gaseous Se(iPr)Cl, name: chloro(isopropyl)selenium
functional: CCSD(T)//ωB97X-D3(BJ)
remark: not checked against measurements
vertical ionisation energy (VIE): 8.66 eV
AIE: 8.57 eV
electron affinity (vertical): 0.06 eV
EA_adiab: 1.43 eV
anion vertical detachment energy: 2.77 eV

gaseous GeCl2(NH2)2, name: diaminodichlorogermane
functional: CCSD(T)//ωB97X-D3(BJ)
remark: not checked against measurements
vertical ionisation energy (VIE): 10.56 eV
AIE: 9.57 eV
EA_adiab: 0.83 eV
anion vertical detachment energy: 2.76 eV

gaseous GaF, name: gallium monofluoride
functional: ωB97M-V//ωB97X-D3(BJ)
vertical ionisation energy (VIE): 10.69 eV

gaseous BH(OH2), name: aquahydridoboron
functional: B2GP-PLYP-D3(BJ)//ωB97X-D3(BJ)
remark: not checked against measurements; a structure keeps a stray imaginary mode; the neutral has a lower form
vertical ionisation energy (VIE): 6.99 eV
AIE: 6.46 eV